DFT results

formula & symmetry & case & theory & remark & RPBE energy of H2 fragments coadsorbed on neighboring sites [eV] \\
\hline
Mg-Rh-Al compound Mg2Rh2Al & I4/mmm, No. 139 & (001) surface & RPBE & on (001), nearest to Mg and Rh & 0.21 \\